Computed values

one adsorbed C atom on the bare (101̄0) surface of AlN; r²SCAN+rVV10; shortest adatom–N bond length at the saddle point of the hop with the lowest activation energy 1.73 Å; height above the topmost atom of the clean surface at the saddle point of the lowest-barrier hop 0.69 Å; QTAIM (Bader) charge at the saddle point of the lowest-barrier hop -0.75 e; magnitude of the adatom's Hirshfeld magnetic moment (spin only) at the easiest hop's transition state 0.00 μB